Crystal  Space group  System  Theory  Result
Ti2Co2Cu  P4/mbm  -  vdW-DF3-opt1  N(E) within ~0.2 eV of E_F 0.842 states/eV per atom
Ge7Si  Pm  -  HSE06 hybrid DFT  calculated maximum bandgap in the neighbourhood of the Fermi energy 0.504 eV; calculated highest occupied to lowest unoccupied eigenvalue gap 0.504 eV
La2Ni4GeP3  P-4m2  Si incorporated on the Ge sublattice, 1 out of 4  HSE06 hybrid DFT  N(E) within ~0.4 eV of E_F 0.374 states/eV per atom
W3MoGe2Si6  C2/m  neutral Ge vacancy, 36-atom cell  r2SCAN meta-GGA  N(E) within ~0.4 eV of E_F 0.289 states/eV per atom